formula & symmetry & system & theory & remark & C$_{Q}$(⁶¹Ni) [MHz] \\
\hline
wurtzite AlN & P63mc & Ni on Al's site, charge -1, spin 1, about Cs symmetry, nucleus: Ni with 4 N at 2.01 to 2.03 Å, part of the defect and with the most spin & r²SCAN on HSE06 geometries & not checked against measurements & -28.7 \\